Calculated properties

| crystal | symmetry | method | E_form [eV per atom] | experimental value |
|---|---|---|---|---|
| LiLa4AlO8 | Cmmm | DFT-r2SCAN | -3.5 | - |
| Al4Si | I4/m | DFT-r2SCAN | 0.1 | - |
| LiVO2(OH)2 | C2, #5 | r2SCAN+rVV10 | -2.0 | - |
| Na2Ba3Ca5B6N12 | P2/m | DFT-r2SCAN | -1.3 | - |
| TiTaC2 | I41/amd, #141 | revTPSS | -0.9 | - |
| BN | R3m, #160 | r2SCAN+rVV10 | -1.4 | BN (hexagonal, P63/mmc): formation enthalpy -60.2 kcal/mol (298 K, fluorine combustion calorimetry) |
| Li4ScCr3Si4O16 | P2 | r2SCAN+U | -2.8 | - |
| Ni15CuSb4 | P4/mmm, #123 | DFT-r2SCAN | -0.1 | - |
| Ta3Ru | P4/mmm, #123 | DFT-r2SCAN | -0.3 | - |
| Pb3Ge2Se6 | R-3c, #167 | DFT-r2SCAN | -0.5 | - |
| CrSi2-type WAl2 | P6222, #180 | DFT-HSE06 | 0.0 | - |
| MnRhB2 | Amm2, #38 | DFT-r2SCAN | -0.4 | - |
| Ag2Zr(SeO3)2F2 | Cmce, #64 | DFT-HSE06 | -1.6 | - |
| Li2PdCu | Fm-3m, #225 | DFT-r2SCAN | -0.2 | - |
| SrWO4 | Cmc21, #36 | DFT-r2SCAN | -2.8 | SrWO4 (tetragonal, I41/a): formation enthalpy -1639.7 kJ/mol (298 K) |
| Pd9Zn3B | P21/c, #14 | DFT-r2SCAN | -0.4 | - |
| Al2(AsO4)(PO4) | P3221 | DFT-r2SCAN | -2.5 | - |
| monoclinic VO2 | P21/c, #14 | r2SCAN+U | -2.5 | formation enthalpy -1427.2 kJ/mol for V2O4 (alpha, 298 K) |
| Ti13B12 | Cmmm, #65 | DFT-r2SCAN | -0.7 | - |
| Co2WN3 | Cm, #8 | DFT-r2SCAN | -0.1 | - |
| NiTlBi2 | Pnma, #62 | DFT-r2SCAN | 0.0 | - |
| Zn3BN3 | P63/m, #176 | DFT-r2SCAN | -0.4 | - |
| K4(HNO3)3(NO3)4 | P1 | r2SCAN+rVV10 | -0.8 | - |
| Sr2InMoO5N | Cmc21 | DFT-r2SCAN | -2.2 | - |
| Ba2La14Al4O5Te2 | I4/mmm, #139 | r2SCAN+rVV10 | -1.6 | - |
| ScPt5Bi2 | I4/mmm, #139 | DFT-r2SCAN | -0.7 | - |
| Ir2InSi2 | I4/mmm | DFT-r2SCAN | -0.4 | - |
| LuGe2 | Cmcm | DFT-r2SCAN | -0.6 | - |
| Ga8Ti7RuO28 | P1, #1 | DFT-HSE06 | -2.4 | - |
| RbHfAsSe | P21/m | r2SCANh | -1.3 | - |
| ScIn3O6 | R3, #146 | DFT-r2SCAN | -2.3 | - |
| MgAl2HfN4 | R-3m, #166 | DFT-r2SCAN | -1.5 | - |